Simulation summary

Within DFT (r2SCAN), tetragonal Mg2ZnO3 [P4/nmm] (+1.5% axial strain in the [100] direction) is found to have an energy relative to the unstrained cell of 1.765 meV/atom and a uniaxial stress, positive in tension of 4.136 GPa.
Within hybrid DFT (HSE06), orthorhombic TiV2RuN2 [Imm2] is found to have a volume of 11 Å³ per atom.
Within DFT (r2SCAN), TiRhCoNi [Pmmm] is found to have a net moment of 0.4 μB per atom.
Within DFT-PBEsol, TiCoAuGa [I-4m2] (at 4 GPa) is found to have a lowest optical phonon at the zone centre (negative if imaginary) of 125.9 cm⁻¹.